DFT results

Task: estimate the RPBE on r²SCAN geometries result for Ti impurity in cubic intermetallic ScAl (space group Pm-3m, no. 221) (element-rich limits at μ_i = μ_i(pure element) or where a vacancy formation energy reaches zero, other compounds neglected) (remark: the same calculation in r2SCAN missed its lab check; this route is in doubt).
Answer: equilibrium activation energy of diffusion by Sc vacancies, from its most stable site (Sc-rich) 3.46 eV, equilibrium activation energy of diffusion by Al vacancies, from its most stable site (Sc-rich) 3.02 eV, equilibrium activation energy of diffusion by Sc vacancies, from its most stable site (Al-rich) 1.58 eV and equilibrium activation energy of diffusion by Al vacancies, from its most stable site (Al-rich) 4.59 eV